Calculated properties

| Formula | Symmetry | System | Method | Volume [Å³/atom] |
|---|---|---|---|---|
| tetragonal AgLi3H8N4 | I-4 | biaxially strained by -3% in the (001) plane | GGA-PBEsol | 8 |